First-principles data

| compound | symmetry | functional | remark | heat of formation [eV atom⁻¹] |
|---|---|---|---|---|
| Ta2MoGe2Si4 | C2 | r²SCAN | - | -0.30 |
| CuAl2PSe2 | I-4m2 | PET-MAD-S 1.6 (machine-learned potential) | - | -0.75 |
| W3NbSSe7 | P3m1 | r2SCAN+D3(BJ) | - | -0.73 |
| Ag4SeS | R-3m | r²SCAN | - | -0.05 |
| PtSnNbS6 | R3 | PET-OMat-S (machine-learned potential) | doubtful: it includes the strain energy of another functional's geometry | -0.49 |
| Bi3GaSe2Te4 | Imm2 | PET-MAD-S 1.6 (machine-learned potential) | - | -0.11 |
| orthorhombic LuLaO3 | - | GGA-PBEsol | - | -3.58 |
| MnPbC2O6 | R-3m | r²SCAN | - | -1.60 |
| Sr2GaTaO6 | I4/m | r²SCAN | - | -3.08 |
| TaLaN2O | Fmmm | GGA-PBEsol | - | -2.08 |
| In2ZnY | P4/nmm | PET-OMAD-S (machine-learned potential) | - | -0.36 |
| WZrSrO6 | P312 | DFT-LDA | doubtful: it includes the strain energy of another functional's geometry | -3.18 |
| PN2F5 | P1 | rev-vdW-DF2 | - | -2.00 |
| IrSrBa2O6 | Fm-3m | r²SCAN | - | -2.31 |
| InCd2SrGe | I4mm | WC | doubtful: it includes the strain energy of another functional's geometry | -0.37 |
| ordered Ta0.5Nb0.5W3 | P4/mmm | r²SCAN | - | -0.08 |